According to ωB97M-V/SMD//B3LYP-D4, the aqueous oxidation of the Ge-Ge bond of GeH2(GeH3)-GeH3 (a cluster model of germanium) by peracetic acid (3 further explicit waters, etchant at 1 mol/L, one-step oxidation) (remark: this method missed its lab check; probably too high, as this functional overestimates saddles with a long O-O bond; ωB97M-V's barriers for Ge and SiGe are far above those from measured etch rates) has a continuum solvation correction ΔΔG_solv to the free-energy barrier at 25 °C of -15.2 kJ/mol, a zero-point correction to the Gibbs free energy barrier at 25 °C of -1.5 kJ/mol and a thermal enthalpy correction to ΔG‡ (excluding ZPE) at 25 °C of 4.3 kJ/mol.